Calculated properties

With r2SCAN+rVV10, we obtain for P42/mnm MgF2(100) on P3221 SiO2(01-11) a shortest distance across the interface of 1.62 Å.